DFT results

Within transition-state theory on r2SCAN+rVV10 (no better than guessing on published processes), the initial uptake of MoCl5 after the inhibitor 1,3-dimethylimidazol-2-ylidene (100 Pa; a layer with a one-molecule gap in each cell wherever it stays) on clean Mo(110) compared with amorphous SiO2 with an OH density of 4.1 nm⁻² (p_precursor = 10 Pa) (remark: this method missed its lab check on sticking probabilities; first steps on ideal surfaces, not a film's selectivity; one patch of a glass that a learned potential made; the slab has a lower form; this approach missed its lab check on selectivity; uptake on Mo(110) may be too high; uptake on SiO2 may be too low) is found to have a log10 of the uptake rate on Mo(110) over that on SiO2 (250 °C) of 1.0, a log10 of the uptake rate on Mo(110) over that on SiO2 (400 °C) of 1.8 and a log10 of the uptake rate on Mo(110) over that on SiO2 (550 °C) of 2.2.